DFT results

Compound  Theory  Remark  ΔH_298K for the reaction [kJ/mol]
gas-phase reaction SeHF → Se + HF  CCSD(T)//PBE0-D3(BJ)  not checked against measurements  58.4